Calculated properties

PET-OMat-S (machine-learned potential) predicts that Be4PdZn (space group F-43m) has a bulk modulus of 142 GPa. PBE predicts that MoReS3Te (space group P3m1) has a density of states within about 0.2 eV of the Fermi level of 0.505 states/eV per atom, a largest spin moment on one atom of 0.000 μB and a spin polarisation near the Fermi level of 10.82 %. r2SCAN gives Ni4AgCuSn2 (space group R-3m) a density of states within about 0.2 eV of the Fermi level of 0.502 states/eV per atom. PET-OMat-S (machine-learned potential) predicts that VMoGe2Si2 (space group F222) has a bulk modulus of 163 GPa. GW (G₀W₀@PBE) gives 3R-MoSSe a calculated smallest direct gap of 2.114 eV. rVV10 predicts that ZrPdS4 (space group P2/m) (ε_biax = -1.2% in the (100) plane) (remark: doubtful: the gap is so narrow that the bands may be crossed or inverted) has a calculated band gap of 0.12 eV. PET-OMat-S (machine-learned potential) predicts that In4Ga2SbAs5 (space group C2) (remark: without LO-TO splitting) has a top optical phonon of 223 cm⁻¹. HSE06@PBE predicts that MgGeO2 (space group P4mm) has a calculated band gap of 2.27 eV. PBEsol gives MnFeSb (space group P4/nmm) a net moment of 0.00 μB per atom. PET-OMat-S (machine-learned potential) gives Pt2Ni2GeSi3 (space group Pm) (uniaxial strain ∥ [100]: +1%) a volume of 14.1 Å³ per atom. GFN1-xTB (tight binding) predicts that WMoS4 (space group Pm) (-0.5% biaxial strain in the (001) plane) has a volume of 17.0 Å³ per atom. HSE06@PBE predicts that SnSi2 (space group I-4m2) has a calculated band gap of 0.77 eV.